Computed values

Within r²SCAN+rVV10, the reaction Si-N + HBr → Si-Br + H-N of one molecule with one Si-N bond in amorphous SiOCN with 11% H (modelled as Si40O40N18C10H14) (at one 1.75 Å bond picked for a low transition state and for a low product, with the attacked Si bonded to 2 O and 2 N, and the leaving N to 3 Si at angles of 125° and 126° to the bond) (remark: this method missed its lab check on reaction energies; the glass is a bond-switching model) is found to have an energy change on reaction, starting from the free gas and the gas-free glass (negative when favoured) of -0.98 eV.
Within r²SCAN, vacancy-trapped carbon in hexagonal Os [P63/mmc] (C 5-fold coordinated to Os, vacancy creation included, relative to C in diamond) (remark: not checked against measurements) is found to have a solution energy E_sol excluding zero-point energy of 4.67 eV.